First-principles data

The reaction NH3(g) → NH2* + H* (dissociative adsorption; NH2 goes to the Si adatom and H to the Si rest atom) at an adatom and the nearest rest atom (bare Si and bare Si) on clean Si(111)-2×2 with adatoms (1.54 nm² cell) was studied in r2SCAN+rVV10, where its Δμz per cell at the TS relative to the surface before reaction (z along the outward normal) equals 0.51 e Å, its Hirshfeld charge at the TS geometry of the N atom taking part in the reaction equals -0.18 e, its Hirshfeld charge at the TS geometry of the H atom taking part in the reaction equals 0.01 e and its change in the cell's outward dipole (with the products adsorbed, from the surface before the step) equals 0.38 e Å.